With r²SCAN, we obtain for an O dopant on a Cl site (O_Cl) in cubic Rb2MnCl6 [Fm-3m] (1 in every 24 substituted) a total magnetic moment per cell of 11 Bohr magnetons and a largest local spin magnetic moment μ_spin of 3.008 Bohr magnetons.

Calculations on orthorhombic NbMoSSe3 [Pmm2] with GFN1-xTB (tight binding) yield a density of states N(E) averaged over approximately EF ± 0.4 eV of 0.615 states/eV per atom.

Calculations on a neutral Cs vacancy (V_Cs) in tetragonal CsCu4S3 [P4/mmm] (32 atoms per supercell, pure elements as reference) with r²SCAN yield an E_f of 2.53 eV.

Calculations on W2TiHf2N5 [Imm2] with PBEsol+DMFT yield a theoretical band gap of 0.00 eV.

Calculations on monoclinic TlInTiF6(010) surface [Cm] (film thickness 6.0 Å) with GGA-PBEsol yield a surface formation energy of 0.10 J m⁻².

Calculations on orthorhombic ordered Mg0.25Hg0.75Se0.25Te0.75 [Pmm2] with GAM yield a bulk modulus of 29 GPa.

With HSE, we obtain for monoclinic Ge5Te6(110) surface [C2/m] (film thickness 11.6 Å) (remark: doubtful: this k-mesh is coarse for a metal) a valence band maximum below the vacuum level of 4.96 eV.

With r²SCAN+SOC, we obtain for a Ru dopant on a Hf site (Ru_Hf) in tetragonal HfNi2Si2 [I4/mmm] (1 in every 5 substituted) a density of states N(E) averaged over approximately EF ± 0.4 eV of 0.499 states/eV per atom.